First-principles data

[HSE] MgCdZn2Se4 (space group Pmm2): a = 4.137 angstrom, b = 4.139 angstrom, unit-cell edge length c = 11.80 angstrom, crystal density = 4.792 g cm⁻³, average distance from each atom to its closest neighbor = 2.522 angstrom, avg. distance from Zn to its 4 NNs = 2.486 angstrom